Relaxed structures from a DFT study of the gas-phase protolysis Al(NH2)Cl2 + NH3 → Al(NH2)2Cl + HCl

They can include metastable forms and fragments. Learned potentials proposed many of the starting structures.

The reactants' complex (1 Al, 2 Cl, 5 H and 2 N atoms, singlet), relaxed in ωB97X-D3(BJ):
10
pbc="F F F"
Al 0.717 0.205 -0.015
Cl 1.738 -0.56 -1.719
Cl 0.981 2.271 0.426
N 0.562 -0.894 1.378
H 0.576 -0.56 2.33
H 0.889 -1.848 1.35
N -1.12 0.33 -0.829
H -1.788 0.69 -0.151
H -1.115 0.952 -1.633
H -1.439 -0.586 -1.136
